Computed values

wurtzite gallium nitride, substitutional C impurity at the N site by r²SCAN+rVV10, against HSE06's band edges → E$_A$ − E$_V$ of the dopant 0.96 eV, energy separation between the deepest defect level and the nearest band edge 0.96 eV